Computed values

ordered In₀.₈Al₀.₂N in No. 44 by HSE06 -> theoretical min. direct gap 1.097 eV
TaRbO₃ in No. 221 by PBEsol -> theoretical min. direct gap 2.500 eV
RbTlS in P3m1 by r²SCAN0 -> theoretical min. direct gap 3.110 eV
Ga₂InB₂As₅ in No. 160, at p = 3 GPa by HSE06 -> theoretical min. direct gap 0.286 eV
RuGa2 in Fddd, +1.5% biaxial strain in the (001) plane by SCAN+rVV10 -> theoretical min. direct gap 1.238 eV
Al₂In₂P₃N in No. 25 by rev-vdW-DF2 -> theoretical min. direct gap 0.532 eV
LaTlO3 in P63/mmc by HSE06 -> theoretical min. direct gap 2.977 eV, orientationally averaged effective hole mass (harmonic average) 2.966 mₑ, Hill-averaged shear modulus GH 45.08 GPa, polycrystalline Young's modulus (Hill) 121.2 GPa, C11 195.3 GPa, C12 97.63 GPa
PbSe₂ in No. 205, +2.4% biaxial strain parallel to (111) by r2SCAN -> theoretical min. direct gap 0.739 eV